First-principles data

According to PBEsol on r²SCAN geometries, P on C's site at the extrinsic stacking fault on (111) in SiC (F-43m) (charge +1) (remark: not checked against measurements) has a dopant segregation energy at the site closest to the fault plane, taken from the side of the polar fault with the lower dopant energy, negative values meaning segregation is favored of 0.080 eV and a minimum segregation energy over sites near the planar fault, for the side of the polar fault on which the defect has the lower energy, negative if bound to the fault of 0.034 eV.